[r2SCAN with spin–orbit coupling] B8P4Br6 (P-1): valence-band spin-splitting energy = 0.00 meV, spin-splitting coefficient αVB = 0.00 eV Å, conduction-band spin splitting = 0.00 meV, spin-splitting parameter α of the conduction band = 0.00 eV Å
[r2SCAN with spin–orbit coupling] barium silver scandium telluride BaAgScTe3 (Cmcm): valence-band spin-splitting energy = 0.00 meV, spin-splitting coefficient αVB = 0.00 eV Å, conduction-band spin splitting = 0.00 meV, spin-splitting parameter α of the conduction band = 0.00 eV Å
[r2SCAN with spin–orbit coupling] Tl2SnClF5 (I4mm): valence-band spin-splitting energy = 0.00 meV, conduction-band spin splitting = 10 meV, spin-splitting parameter α of the conduction band = 0.17 eV Å
[r2SCAN with spin–orbit coupling] CaBiO2I (Cmcm): valence-band spin-splitting energy = 0.00 meV, spin-splitting coefficient αVB = 0.00 eV Å, conduction-band spin splitting = 0.00 meV, spin-splitting parameter α of the conduction band = 0.00 eV Å